Simulation summary

K2FeIO6 (#225); HSE06; maximum local moment m_max: 4.06 μB; saturation magnetisation μ_0M_s: 0.00 T; energy advantage of parallel spin alignment over the best alternative arrangement: -54 meV per magnetic atom
MnBi2 (#140); PBE; maximum local moment m_max: 3.51 μB; saturation magnetisation μ_0M_s: 0.53 T; magnitude of the spin polarisation P at the Fermi energy: 14 %; energy advantage of parallel spin alignment over the best alternative arrangement: 63 meV per magnetic atom
oxygen (#69); r²SCAN+D4; maximum local moment m_max: 0.55 μB; saturation magnetisation μ_0M_s: 0.00 T; energy advantage of parallel spin alignment over the best alternative arrangement: -28 meV per magnetic atom
Cs6Cu3Cl10 (#5); r²SCAN+rVV10; maximum local moment m_max: 0.33 μB; saturation magnetisation μ_0M_s: 0.02 T; magnitude of the spin polarisation P at the Fermi energy: 98 %; energy advantage of parallel spin alignment over the best alternative arrangement: 9 meV per magnetic atom